Calculated properties

According to r2SCAN meta-GGA, Mn substituting for Cu at the (211) twin boundary in θ-CuAl2 (2.71 at/nm² of solute) (remark: may include another fault beside the boundary; the functionals differ on the solute's moment) has a magnetic moment at the Mn solute site of 2.68 μB.
According to GGA-PBEsol, Mn at the Σ13 (431)[-111] symmetric tilt grain boundary in fcc Cu (substituting for Cu, 3.07 solute atoms per nm²) has a magnetic moment at the Mn solute site of 3.84 μB.
According to DFT-LDA, RuAl (CsCl structure) Σ3 (112)[1$\bar{1}$0] STGB containing Mn substituted for Ru (2.29 at/nm² of solute) has a magnetic moment at the Mn solute site of 2.87 μB.
At the DFT-LDA level, NiAl (CsCl structure) Σ3 (112)[1$\bar{1}$0] STGB containing Mn substituted for Al (1.24 at/nm² of solute) shows a magnetic moment at the Mn solute site of 3.14 μB.
According to GGA-PBEsol, Mn at the Σ3 (112) coherent twin (symmetric tilt about [1$\bar{1}$0]) in bcc Mo (solute in place of Mo, solute density per area 8.22 nm⁻²) (remark: the solute changed the boundary's structure) has a magnetic moment at the Mn solute site of 2.31 μB.
At the GGA-PBEsol level, Mn solute at the Rh Σ5(310)[001] STGB (fcc) (solute in place of Rh, solute density per area 4.38 nm⁻²) (remark: the solute changed the boundary's structure) shows a magnetic moment at the Mn solute site of 3.72 μB.
According to r2SCAN meta-GGA, the hcp Ru (10$\bar{1}$1)[1$\bar{2}$10] symmetrical tilt grain boundary containing Mn (solute in place of Ru, solute density per area 7.6 nm⁻²) (remark: the functionals differ on the solute's moment) has a magnetic moment at the Mn solute site of 2.95 μB.
According to DFT-LDA, Mn substituting for Si at the Σ11 (113)[1$\bar{1}$0] symmetric tilt grain boundary in fluorite CoSi$_{2}$ (2.13 at/nm² of solute) has a magnetic moment at the Mn solute site of 3.09 μB.